First-principles data

crystal  symmetry  case  theory  remark  result  experimental value
Sc2Ni3Si  P6_3/mmc, No. 194  (10-11) surface, spin polarisation off  r²SCAN  -  surface energy 2.02 J/m2  -
PtSnO4  P2/m  no spin  r2SCAN+rVV10  -  density 9.18 g/cm³; cohesive energy 4.78 eV/atom  -
MoCo  P2_1/m, No. 11  (102) surface  r²SCAN  -  work function 4.76 eV  -
K2ZnO(O2)  Cmc2_1, No. 36  -  r²SCAN  -  density 3.02 g/cm³; energy above competing phases 160 meV/atom; cohesive energy 3.12 eV/atom  -
Mg4(BH4)(BO3)2F  C2/c  -  HSE  -  calculated band gap 6.59 eV  -
CoPd5Te  P4/mmm  -  r²SCAN  -  volume 16.6 Å³/atom  -
TlInSiF6  P3m1  -  r2SCAN+rVV10  -  formation energy -2.83 eV/atom  -
Sc3TiMnP5  P63/mmc  -  r2SCAN+rVV10  the magnetic order is undecided  largest atomic moment 3.32 μB; magnetisation 0.00 T; size of the spin polarisation at Fermi level 0.00 %; lead of parallel spins over the best other order 0.0 meV per magnetic atom  -
Cr3NiSi4  R3, No. 146  (10-11) surface  r²SCAN  -  surface energy 1.69 J/m2  -
cubic perovskite SrFeO3  Pm-3m  (110) surface  r²SCAN  -  work function 5.78 eV  -
Fe3IrCd  Cmcm, No. 63  -  r²SCAN  -  volume 14.7 Å³/atom  -
WOs3  P6_3/mmc, No. 194  (10-10) surface  r²SCAN  -  surface energy 3.16 J/m2  -
TaF  P-1  -  r²SCAN  -  density 10.81 g/cm³; energy above competing phases 100 meV/atom; cohesive energy 6.41 eV/atom; states at Fermi level 0.44 per eV per atom  -
Li4InO2  P-3m1, No. 164  -  r²SCAN  -  calculated band gap 0.00 eV  -
HoAgO2  R-3m, No. 166  -  r²SCAN  -  shear modulus 31 GPa; Young's modulus 87 GPa  -
RuNbO5  Cc  -  r2SCAN+rVV10  -  density 5.78 g/cm³; energy above competing phases 33 meV/atom; cohesive energy 5.93 eV/atom  -
BaHfTe2  P63/mmc  -  r²SCAN  -  formation energy -1.14 eV/atom  -
Mn4GeSe2  I4/mmm, No. 139  transition: Néel  HSE06 fit to orders, Monte Carlo  -  Néel temperature by the fit to orders in HSE06 501 K  -
Mn(SH)Br  Pmn2_1, No. 31  -  r2SCAN+rVV10  -  density 3.76 g/cm³; energy above competing phases -11 meV/atom; cohesive energy 3.40 eV/atom  -
ZnMnO2  P3m1  (11-20) surface  r2SCAN+U  -  surface energy 1.08 J/m2  -
GaTi2TaO8  Pc, No. 7  -  r2SCANh  -  calculated band gap 4.38 eV  -
HfZnP  C2/c, No. 15  -  r2SCAN+rVV10  -  formation energy -0.88 eV/atom  -
Ta2OsSi  P4_2/n, No. 86  (100) surface  GGA-PBEsol  -  surface energy 2.59 J/m2  -
eta-Fe5Si3  -  double counting: fixed, bands: pbesol, kelvin: 600  PBEsol+DMFT at 600 K with a fixed double counting, paramagnetic  -  paramagnet's gap by DMFT 0.0 eV; mass enhancement by DMFT 2.68; electronic heat capacity coefficient γ by DMFT, per formula unit 110.5 mJ/(mol K²); paramagnet's largest lasting local moment along one axis by DMFT 1.13 μB; largest instantaneous local moment along one axis by DMFT 2.02 μB  Fe5Si3 (P63/mcm): band gap = 0 eV (metallic, no gap)